First-principles data

r2SCAN meta-GGA gives monoclinic Pt₃Pd₂Te (C2/m, no. 12) (remark: doubtful: the average over energy may be far from the value at the Fermi level itself, and can even change the other way) a density of states within about 0.4 eV of the Fermi level of 0.688 states/eV per atom. DFT (PBEsol) predicts that Co substituting for Ni (next to 8 Ni and 4 V) in V4Ni5 (I4/mmm) (1 in 15) has a density of states within about 0.4 eV of the Fermi level of 1.214 states/eV per atom. HSE12s gives the point defect Cᵢ× in hexagonal Ni₆ScP₄ (P-6m2, no. 187) (33 atoms per supercell) a density of states within about 0.4 eV of the Fermi level of 0.265 states/eV per atom. DFT (PBEsol) gives Au substituting for Rh (5-fold site) in La2Rh3ZnSi4 (P-4m2) (1 in 12) a density of states within about 0.4 eV of the Fermi level of 0.572 states/eV per atom. N12 gives the point defect V_Ni× (site 1 of 2) in monoclinic NiCoFeB₃ (Cm, no. 8) (36 atoms per supercell) a density of states within about 0.4 eV of the Fermi level of 0.501 states/eV per atom, a spin polarisation near the Fermi level of -4.21 %, a net spin moment of the cell of 4.719 μB and a largest spin moment on one atom of 0.968 μB. r2SCAN meta-GGA predicts that trigonal TiHf₂CN₂ (P-3m1, no. 164) has a density of states within about 0.4 eV of the Fermi level of 0.324 states/eV per atom. HSEsol gives cubic CuIrSc₂ (Fm-3m, no. 225) a density of states within about 0.4 eV of the Fermi level of 0.461 states/eV per atom. r2SCAN meta-GGA gives the point defect Mg_Ta in γ′-Co₃Ta (1/8 substitution) a density of states within about 0.4 eV of the Fermi level of 0.959 states/eV per atom. OFR2 predicts that Co substituting for Fe in LaFeSn3 (I4mm) (1 in 5) has a density of states within about 0.4 eV of the Fermi level of 0.577 states/eV per atom. r2SCAN+SOC predicts that the point defect Hf_Nb (next to 3 C and 3 N) in monoclinic Nb₂Zr₃CN₄ (Cm, no. 8) (1/6 substitution) has a density of states within about 0.4 eV of the Fermi level of 0.340 states/eV per atom. HSE06 hybrid DFT gives the point defect V_O× (5-fold site) in monoclinic ZrYBa₂O₆ (C2/m, no. 12) (30 atoms per supercell) a density of states within about 0.4 eV of the Fermi level of 0.528 states/eV per atom. SOGGA predicts that monoclinic Ta₂Te₃ (P2₁/m, no. 11) has a density of states within about 0.4 eV of the Fermi level of 0.406 states/eV per atom. HSEsol predicts that the point defect Ga_In (6-fold site) in hexagonal Sn₃In₇ (P6₃mc, no. 186) (1/28 substitution) has a density of states within about 0.4 eV of the Fermi level of 0.448 states/eV per atom. r2SCAN+SOC gives the point defect Cu_Au (site 1 of 3) in orthorhombic AlAu₃Y₄ (Pmm2, no. 25) (1/12 substitution) a density of states within about 0.4 eV of the Fermi level of 0.748 states/eV per atom. DFT (PBEsol) predicts that Mg3Y3RhCuZn (P3) has a density of states within about 0.4 eV of the Fermi level of 0.779 states/eV per atom. optPBE-vdW gives the point defect Hf_Au× in orthorhombic Au₂PdHf (Pmmn, no. 59) (32 atoms per supercell) a density of states within about 0.4 eV of the Fermi level of 0.472 states/eV per atom. TM predicts that tetragonal Cd₂GaZr₅ (I4/mcm, no. 140) has a density of states within about 0.4 eV of the Fermi level of 1.237 states/eV per atom. HSE06 hybrid DFT gives the point defect Ca_Pt× (next to 6 Ca and 3 Ge) in trigonal PtCaGe (P31m, no. 157) (27 atoms per supercell) a density of states within about 0.4 eV of the Fermi level of 0.348 states/eV per atom. r2SCAN+SOC predicts that SrPdGa4 (Cmcm) has a density of states within about 0.4 eV of the Fermi level of 0.331 states/eV per atom. WC gives tetragonal Ga₂Ir₄Sr₄SiGe (I4mm, no. 107) a density of states within about 0.4 eV of the Fermi level of 0.486 states/eV per atom. r2SCAN meta-GGA gives a neutral In interstitial in InGa3As2Sb2 (Pmm2) (32-atom cell) a density of states within about 0.4 eV of the Fermi level of 0.178 states/eV per atom. HSE06 hybrid DFT predicts that trigonal In₄Cu₂AuNi₅ (P3m1, no. 156) has a density of states within about 0.4 eV of the Fermi level of 0.353 states/eV per atom. DFT-LDA predicts that the point defect V_Hf× in hexagonal Al₃CuCoRhHf₃ (P-6, no. 174) (27 atoms per supercell) has a density of states within about 0.4 eV of the Fermi level of 0.548 states/eV per atom. TM predicts that the point defect V_Rh× (site 2 of 2) in orthorhombic Rh₂MoW (Pmm2, no. 25) (32 atoms per supercell) has a density of states within about 0.4 eV of the Fermi level of 0.812 states/eV per atom.